Simulation summary

R-3c LaAlO3(10-14) on I-42d CuInS2(110) / r²SCAN+rVV10 / work of separation: 1.36 J/m² / shortest distance across: 2.18 Å / interface dipole: -1.01 eV
D019 Ti₃Al(10-10) on a B1 MgO(100) substrate / r²SCAN+rVV10 (remark: this method failed a lab check: work of separation) / work of separation: 1.79 J/m²
trigonal MgBr₂(0001) on a cubic GaAs(111)B substrate / r²SCAN+rVV10 / work of separation: 0.199 J/m² / shortest distance across: 2.78 Å / interface dipole: -0.827 eV
P63/mmc Zr2InN(0001) on F-43m BN(111)A, fit 3 / r²SCAN+rVV10 (remark: this method failed a lab check: work of separation) / work of separation: 4.96 J/m²
B2 TlCl(100) on an orthorhombic K₂PtS₂(011) substrate / r²SCAN+rVV10 / work of separation: 0.428 J/m² / shortest distance across: 2.88 Å / interface dipole: 0.172 eV
cubic MgAg(110) on a hexagonal AlN(10-10) substrate / r²SCAN+rVV10 (remark: this method failed a lab check: work of separation) / work of separation: 1.57 J/m²
Pm-3m Ti3AlN(100) on Pnma SrSnO3(010) / r²SCAN+rVV10 (remark: this method failed a lab check: work of separation) / work of separation: 2.95 J/m²
cubic CaSe(100) on a rhombohedral RbHoSe₂(0001) substrate / r²SCAN+rVV10 / work of separation: 0.156 J/m² / shortest distance across: 3.60 Å / interface dipole: 0.492 eV
cubic ScB₁₂(100) on a cubic LiCl(100) substrate / r²SCAN+rVV10 (remark: this method failed a lab check: work of separation) / work of separation: 0.476 J/m²
P-62m TaN(10-11) on F-43m BeSe(110) / r²SCAN+rVV10 (remark: this method failed a lab check: work of separation) / work of separation: 1.04 J/m²
GdFeO3-type SrRuO₃(010) on a L12 NbRh₃(100) substrate / r²SCAN+rVV10 / work of separation: 4.61 J/m² / shortest distance across: 1.97 Å / contact potential: -0.168 eV
Cmce LaOS(201) on F-43m InP(100) / r²SCAN+rVV10 / work of separation: 0.870 J/m² / shortest distance across: 2.12 Å / interface dipole: -0.837 eV